Computed values

Crystal, Symmetry, System, Method, Result
tetragonal Zr2Ru5ZnSi2, "P4/mbm, no. 127", -, DFT-r2SCAN, mean interband ε2 from 800 to 2500 nm 22
monoclinic Mg3Rh2Zn4, "C2/m, no. 12", -, DFT-r2SCAN, states at the Fermi level 0.33 per eV per atom
Ca2HfRuO6, P21/c, 99Ru Mössbauer spectrum, DFT-r2SCAN, isomer shift against Ru metal (Ru) -0.26 mm/s; quadrupole coupling (Ru) 1.36 mm/s; field gradient Vzz (Ru) 17.6 ×10²¹ V/m²; field gradient's asymmetry (Ru) 0.31
orthorhombic Sr6Al2Bi, "Immm, no. 71", -, DFT-r2SCAN, states at the Fermi level per eV per atom of its element (Sr 4d) 0.39; states at the Fermi level per eV per atom of its element (Al 3p) 0.64; states at the Fermi level per eV per atom of its element (Bi 6s) 0.015; states at the Fermi level per eV per atom of its element (Bi 6p) 0.14